Calculated properties

Formula; Symmetry; System; Functional; Remark; ω_max(Γ) [cm-1]
Ga4Te3Se3; P1; at 4 GPa; DFT (PBEsol); without LO-TO splitting; 280